First-principles data

[revPBE] cubic Laves phase PrPt2: formation energy = -1.00 eV per atom
[PBEsol] α-KYbW2O8: spin moment of Yb = 0.84 μB